Simulation summary

* monoclinic Sr$_4$La$_5$C$_{18}$ in C2/m: DFT (r2SCAN) contrast of the reflectance between polarisations at 633 nm 57 points, mean ε2 of the transitions between bands from 800 to 2500 nm 10.6, mean absorption of a small sphere in water from 700 to 1350 nm 35.0 μm² per μm³, mean absorption of a small sphere in water from 400 to 700 nm 18.8 μm² per μm³
* cubic Hf$_3$ON$_3$ in Pm-3m: DFT (r2SCAN) contrast of the reflectance between polarisations at 633 nm 0 points, mean ε2 of the transitions between bands from 800 to 2500 nm 7.8, mean absorption of a small sphere in water from 700 to 1350 nm 26.1 μm² per μm³, mean absorption of a small sphere in water from 400 to 700 nm 12.4 μm² per μm³
* rhombohedral Na$_4$GaVO$_4$ in R-3m, wavelength: 633, thickness: 10: r²SCAN+U contrast of the reflectance between polarisations at 633 nm 61 points, mean absorption of a small sphere in water from 400 to 700 nm 16.3 μm² per μm³, mean absorption of a small sphere in water from 700 to 1350 nm 32.6 μm² per μm³, mean ε2 of the transitions between bands from 800 to 2500 nm 0.7
* rhombohedral ZnSc$_8$Hf$_3$Zr$_4$N$_{16}$ in R3m: DFT (r2SCAN) contrast of the reflectance between polarisations at 633 nm 6 points, redness a* less yellowness b* 56
* cubic KGa$_2$F$_6$ in Fm-3m: DFT (r2SCAN) contrast of the reflectance between polarisations at 633 nm 0 points, mean ε2 of the transitions between bands from 800 to 2500 nm 0.0, mean absorption of a small sphere in water from 700 to 1350 nm 71.6 μm² per μm³, mean absorption of a small sphere in water from 400 to 700 nm 3.6 μm² per μm³
* rhombohedral Zn$_3$InGe$_4$O$_{12}$ in R3: DFT (r2SCAN) contrast of the reflectance between polarisations at 633 nm 0 points, mean ε2 of the transitions between bands from 800 to 2500 nm 2.9, mean absorption of a small sphere in water from 700 to 1350 nm 20.0 μm² per μm³, mean absorption of a small sphere in water from 400 to 700 nm 2.7 μm² per μm³
* CdB4N4 in P-6m2: DFT (r2SCAN) contrast of the reflectance between polarisations at 633 nm 45 points
* tetragonal KTe$_2$ in I4/mmm: DFT (r2SCAN) contrast of the reflectance between polarisations at 633 nm 85 points
* cubic LiMgSn in F-43m: DFT (r2SCAN) contrast of the reflectance between polarisations at 633 nm 0 points, redness a* less yellowness b* 69
* cubic Ni$_4$Al$_3$Si$_5$ in P-43m: DFT (r2SCAN) contrast of the reflectance between polarisations at 633 nm 0 points, mean ε2 of the transitions between bands from 800 to 2500 nm 11.6, mean absorption of a small sphere in water from 700 to 1350 nm 14.1 μm² per μm³, mean absorption of a small sphere in water from 400 to 700 nm 11.1 μm² per μm³
* Ba3InTa4O12 in Im-3m: DFT (r2SCAN) contrast of the reflectance between polarisations at 633 nm 0 points, redness a* less yellowness b* 56
* rhombohedral Sc$_7$O$_2$N$_5$ in R-3m: DFT (r2SCAN) contrast of the reflectance between polarisations at 633 nm 26 points, mean ε2 of the transitions between bands from 800 to 2500 nm 10.9, mean absorption of a small sphere in water from 700 to 1350 nm 33.6 μm² per μm³, mean absorption of a small sphere in water from 400 to 700 nm 10.3 μm² per μm³
* InAl2S4 in Fd-3m: DFT (r2SCAN) contrast of the reflectance between polarisations at 633 nm 0 points, mean ε2 of the transitions between bands from 800 to 2500 nm 3.6, mean absorption of a small sphere in water from 700 to 1350 nm 23.4 μm² per μm³, mean absorption of a small sphere in water from 400 to 700 nm 3.5 μm² per μm³
* Ca4NdO5 in C2/m: DFT (r2SCAN) contrast of the reflectance between polarisations at 633 nm 56 points, mean ε2 of the transitions between bands from 800 to 2500 nm 1.8, mean absorption of a small sphere in water from 700 to 1350 nm 30.3 μm² per μm³, mean absorption of a small sphere in water from 400 to 700 nm 9.3 μm² per μm³
* tetragonal Li$_3$CaHf$_8$Zr$_4$N$_{16}$ in I4/mmm: DFT (r2SCAN) contrast of the reflectance between polarisations at 633 nm 6 points, mean ε2 of the transitions between bands from 800 to 2500 nm 0.2, mean absorption of a small sphere in water from 700 to 1350 nm 33.0 μm² per μm³, mean absorption of a small sphere in water from 400 to 700 nm 9.0 μm² per μm³
* Mg2PtAuSnSb in R3m: r²SCAN+rVV10 contrast of the reflectance between polarisations at 633 nm 7 points, redness a* less yellowness b* 42
* rhombohedral Ca$_9$Pd in R-3: DFT (r2SCAN) contrast of the reflectance between polarisations at 633 nm 0 points, mean ε2 of the transitions between bands from 800 to 2500 nm 23.0, mean absorption of a small sphere in water from 700 to 1350 nm 4.9 μm² per μm³, mean absorption of a small sphere in water from 400 to 700 nm 81.5 μm² per μm³
* orthorhombic GaHfNBr in Pmmn: r²SCAN+rVV10 contrast of the reflectance between polarisations at 633 nm 66 points
* KBa3Ca12Nb16O48 in Fm-3, wavelength: 633, thickness: 10: DFT (r2SCAN) contrast of the reflectance between polarisations at 633 nm 0 points, redness a* less yellowness b* 43
* tetragonal Na$_7$SBr$_2$ in P4/mmm: r²SCAN+rVV10 contrast of the reflectance between polarisations at 633 nm 1 points
* Bi2Hg4TaO4F4 in P-1, wavelength: 633, thickness: 10: r²SCAN+rVV10 contrast of the reflectance between polarisations at 633 nm 76 points
* tetragonal Sc$_{11}$TiO$_{16}$ in I4/mmm: DFT (r2SCAN) contrast of the reflectance between polarisations at 633 nm 4 points, mean ε2 of the transitions between bands from 800 to 2500 nm 12.2, mean absorption of a small sphere in water from 700 to 1350 nm 24.8 μm² per μm³, mean absorption of a small sphere in water from 400 to 700 nm 27.7 μm² per μm³
* orthorhombic LiMg$_4$Pd$_4$GeSb$_3$ in Pmm2: r²SCAN+rVV10 contrast of the reflectance between polarisations at 633 nm 9 points, redness a* less yellowness b* 62
* Sr3MgO in Pm-3m: r²SCAN+rVV10 contrast of the reflectance between polarisations at 633 nm 0 points, mean ε2 of the transitions between bands from 800 to 2500 nm 12.4, mean absorption of a small sphere in water from 700 to 1350 nm 16.2 μm² per μm³, mean absorption of a small sphere in water from 400 to 700 nm 29.6 μm² per μm³